Simulation summary

Task: estimate the r²SCAN on HSE06 geometries result for a Cr_Mg center in magnesium monoxide (Fm-3m) (charge: +1 e, spin state: S = 3/2, approximate point group: m-3m (O_h)).
Answer: integrated spin density summed over all Cr sites 2.80 electrons, integrated spin density summed over all Mg sites 0.01 electrons and integrated spin density summed over all O sites 0.18 electrons